Computed values

formula & case & method & remark & result \\
\hline
Ge(111), with one H on each top Ge atom & etch step (*Ge)3GeH + HF(g) + NH3(g) → (*Ge)3GeF + H2(g) + NH3(g) (HF replacing H, with NH3 as the proton's relay), 1.25 nm² cell & transition-state theory on HSE06-D3(BJ)//r2SCAN+rVV10 with a CCSD(T) cluster correction & r2SCAN+rVV10 missed its lab check on barriers & base-10 logarithm of the first-order rate constant in s⁻¹ for reaction of the adsorbed reactant at 25 °C -14.8; base-10 logarithm of the first-order rate constant in s⁻¹ for reaction of the adsorbed reactant at 250 °C -3.5; base-10 logarithm of the first-order rate constant in s⁻¹ for reaction of the adsorbed reactant at 600 °C 2.5 \\
Ru(acac)3 adsorbed on the Ru(10$\bar{1}$1) surface & acac: acetylacetonate & detailed balance with unit sticking on r2SCAN+rVV10//rev-vdW-DF2 & the same calculation in rev-vdW-DF2 missed its lab check on binding energies; close to its periodic image, so may depend on the cell's size & log10 of the rate constant for desorption in s⁻¹ at 200 °C -45.9; log10 of the rate constant for desorption in s⁻¹ at 300 °C -33.6; log10 of the rate constant for desorption in s⁻¹ at 400 °C -25.0 \\